Crystal	Symmetry	Functional	Bulk modulus B [GPa]
Cs3YNb2O8	P-3m1	GGA-PBEsol	44